crystal	case	theory	remark	result
amorphous In-Ga oxide (In:Ga = 2:1)	O atom (bonded to 2 In and 2 Ga; 2.57 Å from the defect) at an O vacancy holding one H (charge -1; as H on metal; the missing O was bonded to 2 In and 1 Ga; nearest metals Ga at 1.5 Å, In at 2.0 Å, In at 2.6 Å, In at 3.2 Å and Ga at 3.2 Å)	DFT (r2SCAN)	such values missed their lab check; a learned potential made the glass; it may ionize in a larger cell; metals trap two of the electrons, and in HSE06 such forms are almost never as stable as charge +1	C_Q(¹⁷O) 2.10 MHz; EFG asymmetry parameter η 0.79
amorphous phase of In-Ga-Zn-O with 2:3:1 cation stoichiometry	O atom (bonded to 3 In and 1 Ga at 1.97 to 2.49 Å), quenched structure 7, no defects	r²SCAN with semicore states	such values missed their lab check; a learned potential made the glass	C_Q(¹⁷O) -2.09 MHz
amorphous indium-zinc oxide (2:1 In:Zn)	O atom (bonded to 2 In and 1 Zn at 1.98 to 2.24 Å), quenched structure 3, no defects	r²SCAN with semicore states	such values missed their lab check; a learned potential made the glass	C_Q(¹⁷O) 2.92 MHz
amorphous indium-gallium oxide (1:5 In:Ga)	O atom (bonded to 2 In and 1 Ga; 3.23 Å from the defect) at interstitial H (charge +1; as a hydroxyl; nearest metals Ga at 2.3 Å, Ga at 2.6 Å, Ga at 2.8 Å, Ga at 2.8 Å and Ga at 2.8 Å)	DFT (r2SCAN)	such values missed their lab check; a learned potential made the glass; the sign means little, as η is near 1	C_Q(¹⁷O) 4.53 MHz; EFG asymmetry parameter η 0.91
amorphous Ga-Zn oxide (Ga:Zn = 1:1)	O atom (bonded to 1 Ga and 3 Zn; 2.89 Å from the defect) at interstitial H (charge -1; as a hydroxyl; nearest metals Zn at 2.5 Å, Ga at 2.5 Å, Zn at 2.5 Å, Ga at 2.6 Å and Ga at 3.0 Å)	DFT (r2SCAN)	such values missed their lab check; a learned potential made the glass; metals trap two of the electrons; includes a lasting rearrangement of the glass	C_Q(¹⁷O) 4.62 MHz; EFG asymmetry parameter η 0.66
amorphous Ga-Zn oxide (Ga:Zn = 2:1)	O atom (bonded to 3 Ga at 1.87 to 1.92 Å) (the higher in coupling of 2 such), defect-free, quenched sample 7	LAK on r²SCAN geometries	such values missed their lab check; a learned potential made the glass	C_Q(¹⁷O) 5.51 MHz
amorphous phase of In-Ga-Zn-O with 1:4:1 cation stoichiometry	O atom (bonded to 1 In, 1 Ga and 1 Zn; 2.58 Å from the defect) at interstitial H (charge -1; as H on metal; nearest metals Ga at 1.6 Å, Zn at 2.7 Å, Ga at 3.1 Å, Ga at 3.2 Å and Zn at 3.3 Å)	DFT (r2SCAN)	such values missed their lab check; a learned potential made the glass; usually not the lowest form at this charge	C_Q(¹⁷O) 5.93 MHz; EFG asymmetry parameter η 0.25
amorphous In-Ga oxide (In:Ga = 1:1)	O atom (bonded to 3 In and 1 Ga; 3.41 Å from the defect) at interstitial H (charge +1; as a hydroxyl; nearest metals In at 2.6 Å, In at 2.6 Å, In at 3.0 Å, In at 3.4 Å and In at 3.4 Å)	DFT (r2SCAN)	such values missed their lab check; a learned potential made the glass	C_Q(¹⁷O) 2.58 MHz; EFG asymmetry parameter η 0.28